Simulation summary

| compound | symmetry | system | method | remark | distance between the Si-O neighbours that the load stretches most (at 12.5% tensile strain) [Å] | distance between the Si-O neighbours that the load stretches most (at 15% tensile strain) [Å] | distance between the Si-O neighbours that the load stretches most (at 17.5% tensile strain) [Å] | distance between the Si-O neighbours that the load stretches most (at 20% tensile strain) [Å] | distance between the Si-O neighbours that the load stretches most (at 22.5% tensile strain) [Å] | distance between the Si-O neighbours that the load stretches most (at 25% tensile strain) [Å] |
|---|---|---|---|---|---|---|---|---|---|---|
| tetragonal SiO2 | P42/mnm, no. 136 | rutile structure, uniaxial tensile stress along [100] | r²SCAN | past the first instability in r2SCAN | 1.971 | 2.014 | 2.060 | 2.108 | 2.157 | 2.206 |